Simulation summary

At the HSE06+D3(BJ) level, the (10-10) surface of 2H-GaCuO2 (P63/mmc) (5.2 Å film) shows an electron affinity of 3.9 eV.
At the vdW-DF-cx level, a 2D sheet of Sn2HfS4Se2 (remark: doubtful) shows an electron affinity of 5.8 eV.
At the PBE+D3(BJ) level, a sheet of 3R-MoS2 (R3m) (4 layers) (remark: doubtful) shows an electron affinity of 4.2 eV. In the lab, MoS2 (P63/mmc) shows an electron affinity of 4 eV.
According to HSE06@PBE, a 2D sheet of ordered GaTe0.5Se0.5 (P63mc) (2-layer stack) (remark: doubtful) has an electron affinity of 3.6 eV.